First-principles data

hexagonal YRh2Sn [P63/mmc] was studied in PBEsol, where its volume equals 18.9 A^3/atom.

Ga(Al) in tetragonal Sc2ZnAl2 [P4/mbm] (site fraction 1/16) was studied in PBEsol, where its ΔE_sub equals -0.44 eV.

the (110) orthorhombic GaAsO4 surface [C2221] (5.0 Å thick film) was studied in LAK, where its CBM depth below vacuum equals 4.41 eV.

Na(Mg) in murdochite-type Mg6MnO8 (doped with 16.7% sodium) was studied in mBJ, where its net magnetic moment of the simulation cell (spin only) equals 2 μ_B and its maximum site-projected spin moment equals 1.827 μ_B.

Within r2SCAN+SOC, a neutral Mg vacancy (next to 2 In and 10 Mg) in Mg7In [C2/m] (32-atom cell, In-rich) (remark: doubtful: it includes the strain energy of another functional's geometry) is found to have an energy of formation of 0.75 eV.

Within HSE06, RuNiCu8Al2 [P3m1] is found to have a near-Fermi-level density of states (DOS, window half-width ≈ 0.4 eV) of 0.336 states/eV per atom.

Within PBEsol, CaMg2Hg3O6 [C2/m] is found to have a static dielectric constant of 8.5.

Within r2SCAN, the (10-10) hexagonal Zr3RhCo2Ga3 surface [P-62m] (6.0 Å thick film) is found to have a near-Fermi-level density of states (DOS, window half-width ≈ 0.2 eV) of 1.079 states/eV per atom.

Within BEEF-vdW, cubic K2VBr6 [Fm-3m] (remark: doubtful: it includes the strain energy of another functional's geometry) is found to have an E_f of -1.41 eV per atom.

Within PBEsol, the (001) orthorhombic Mg3Pd3Ga2 surface [Cmcm] (6.5 Å thick film) is found to have a surface energy σ of 1.14 J m⁻².

Within r2SCAN+rVV10, a neutral Zr vacancy (next to 2 Ni and 10 Si) in Zr2NiSi3 [Fmmm] (24-atom cell, from the pure elements) is found to have an energy of formation of 4.11 eV.

Neutral Co(Ta) (16-fold site) in hexagonal TaCo [P63/mmc] (36-atom simulation cell) was studied in r2SCAN, where its average nearest-neighbor outward relaxation at the defect site equals -0.027 Å and its largest displacement magnitude among host-lattice atoms equals 0.252 Å.

A (001)-oriented slab of Pt2Cu (thickness ~11 Å, Pd replacing the outermost Pt atoms) was studied in PBEsol, where its vacuum work function equals 5.24 eV.

Within HSE06, rhombohedral Sc4SbAs3O12 [R3m] is found to have a CBM effective mass of 0.86 mₑ.

Within LDA, the (11-20) rhombohedral LaPdGaAl surface [R3m] (6.4 Å thick film) is found to have a vacuum work function of 4.05 eV.

Within HSE06, neutral Ca(Sn) in hexagonal Ca3Sn [P63/mmc] (24-atom simulation cell) is found to have a near-Fermi-level density of states (DOS, window half-width ≈ 0.4 eV) of 0.520 states/eV per atom.